CaMn<sub>2</sub>As<sub>2</sub> in P-3m1 was studied in r²SCAN, where its theoretical width of the largest electronic gap close to E<sub>F</sub> equals 0.385 eV and its theoretical occupied-unoccupied gap equals 0.385 eV. Within r²SCAN, Gd2CoAl4Ge2 in I4/mmm is found to have a volume per atom of 18.5 Å³ per atom. Within HSE06, a neutral tantalum antisite on the hafnium site (site 2 of 3) in Hf<sub>5</sub>Ta<sub>2</sub>C<sub>7</sub> in P-1 (supercell of 28 atoms) is found to have a DOS near E<sub>F</sub> (about ±0.4 eV) of 0.177 states/eV per atom. Within HSE06, ZrPd<sub>2</sub>Zn<sub>2</sub> in P4/mbm is found to have a theoretical band gap of 0.00 eV. Rh4PtAl5 in P4/mmm was studied in PBEsol, where its DOS near E<sub>F</sub> (about ±0.2 eV) equals 0.275 states/eV per atom, its G<sub>H</sub> equals 87.48 GPa, its VRH-averaged elastic modulus E equals 230.4 GPa, its C11 equals 318.0 GPa, its C12 equals 141.7 GPa and its C13 equals 176.6 GPa. Within HSE06, a (110)-oriented Ca<sub>3</sub>MgIn<sub>4</sub> surface in P4/mmm (thickness t = 10.5 Å) (remark: doubtful: the cells may differ in a second way, such as a distortion that only some of them made, so their differences needn't come from the stated change) is found to have a DOS near E<sub>F</sub> (about ±0.2 eV) of 0.403 states/eV per atom. A neutral Ni vacancy (site 4 of 4) in CoPd3Ni4 in Pm (32-atom cell, from the pure elements) was studied in PBEsol, where its defect formation energy equals 1.36 eV. A neutral vacancy on the palladium sublattice in VPd<sub>2</sub>Au<sub>2</sub> in I4/mmm (supercell size: 25 atoms, reference: pure elements) was studied in r²SCAN, where its defect formation energy equals 1.90 eV. Within optB86b-vdW, Pt<sub>6</sub>PdSn in P4/mmm is found to have a DOS near E<sub>F</sub> (about ±0.4 eV) of 1.014 states/eV per atom. Within MACE-MPA-0 (machine-learned potential), a neutral S vacancy in Mo2SSe2Te in P-6m2 (36-atom cell, from the pure elements) (remark: doubtful: it includes the strain energy of another functional's geometry) is found to have a defect formation energy of 2.65 eV. Within HSE06+D3, a sheet of TiMo<sub>2</sub>S<sub>3</sub>Se<sub>3</sub> in Cm (2L) (remark: doubtful) is found to have a CBM depth below vacuum of 5.50 eV. Within HLE16, the (11-20) surface of CdZn3Te4 in R3m (8.7 Å film) is found to have an E<sub>vac</sub> − E<sub>VBM</sub> of 6.77 eV. Within evGW@r2SCAN, RbScF2Cl2 in P4/mmm is found to have a theoretical width of the largest electronic gap close to E<sub>F</sub> of 10.13 eV and a theoretical occupied-unoccupied gap of 10.13 eV. A neutral vacancy on the scandium sublattice (next to 1 As, 2 Bi and 3 Se) in Sc<sub>4</sub>BiAsSe<sub>2</sub> in P2/m (supercell size: 32 atoms, reference: pure elements) was studied in r²SCAN, where its defect formation energy equals 1.38 eV. Cadmium replacing indium (next to 3 As and 1 P) in ordered In<sub>0.4</sub>Ga<sub>0.6</sub>P<sub>0.2</sub>As<sub>0.8</sub> in Cm (1 out of 6) was studied in HSE06, where its theoretical width of the largest electronic gap close to E<sub>F</sub> equals 0.844 eV and its theoretical occupied-unoccupied gap equals 0.000 eV. A neutral V vacancy in VCr4Al in F-43m (24-atom cell) was studied in LDA, where its DOS near E<sub>F</sub> (about ±0.4 eV) equals 0.838 states/eV per atom. Sr<sub>2</sub>SnP<sub>2</sub> in Cmc2<sub>1</sub> was studied in PBEsol, where its m<sub>e</sub>* equals 0.30 m0. Within MACE-MPA-0 (machine-learned potential), a (101)-oriented TaRu<sub>5</sub>Si<sub>4</sub> surface in P4/mmm (thickness t = 11.4 Å) is found to have a surface energy σ of 2.54 J m⁻². La substituting for Ba in Ba3NiO4 in R-3c (1 in 12) was studied in r2SCAN+rVV10, where its energy of substitution equals -1.66 eV. Within HSE06, a neutral O interstitial in Ti4NiAgAl6 in Imm2 (24-atom cell) is found to have a DOS near E<sub>F</sub> (about ±0.4 eV) of 0.393 states/eV per atom. Within r2SCAN+D3(BJ), In₃Al₃SeSTe₄ in Cm is found to have a volume per atom of 31.7 Å³ per atom. Within r2SCAN+rVV10, silver replacing cobalt in C15 TiCo<sub>2</sub> (1 out of 16) is found to have a DOS near E<sub>F</sub> (about ±0.4 eV) of 1.318 states/eV per atom. Within MS2, the (001) face of KBH<sub>4</sub> (potassium borohydride) in P4<sub>2</sub>/nmc (thickness t = 9.8 Å) is found to have an E<sub>vac</sub> − E<sub>VBM</sub> of 7.01 eV. Hg substituting for Zn (site 3 of 3) in Zn7Al in P-6m2 (1 in 21) was studied in HSE06 (remark: doubtful: it includes the strain energy of another functional's geometry), where its energy of substitution equals 0.20 eV. a (010)-oriented ordered CdS<sub>0.5</sub>Te<sub>0.5</sub> surface in Pmc2<sub>1</sub> (thickness t = 7.5 Å) was studied in r²SCAN, where its surface energy σ equals 0.27 J m⁻². Within HSE06, BaAg<sub>2</sub>GaGe in P4/nmm (remark: doubtful: it includes the strain energy of another functional's geometry) is found to have an E<sub>form</sub> of -0.28 eV/atom. a (010)-oriented NbW<sub>3</sub>Mo surface in Fmm2 (thickness t = 4.5 Å) was studied in r²SCAN, where its surface energy σ equals 3.09 J m⁻². a (101)-oriented AuCu surface in I4<sub>1</sub>/amd (thickness t = 10.3 Å) was studied in r²SCAN, where its surface energy σ equals 1.49 J m⁻². Cesium replacing barium (12-fold site) in Ba<sub>3</sub>SrTa<sub>2</sub>O<sub>9</sub> in P-3m1 (16.7% Cs doping) was studied in HSE06, where its total spin moment per cell equals 1 μ_B and its largest on-site spin moment equals 0.266 μ_B. a (110)-oriented Ca<sub>2</sub>LaCu surface in P4mm (thickness t = 7.6 Å) was studied in HISS+SOC (remark: doubtful: it includes the strain energy of another functional's geometry), where its surface energy σ equals 0.57 J m⁻². Within PET-OMAD-S+D3(BJ) (machine-learned potential), a (010)-oriented Ca<sub>2</sub>ZnNAs surface in P2<sub>1</sub>/m (thickness t = 3.8 Å) is found to have a surface energy σ of 1.20 J m⁻². A neutral Al vacancy (site 2 of 3) in TiRh4Al3 in P4/mmm (32-atom cell, from the pure elements) was studied in HSE06 (remark: doubtful: it includes the strain energy of another functional's geometry), where its defect formation energy equals 2.44 eV.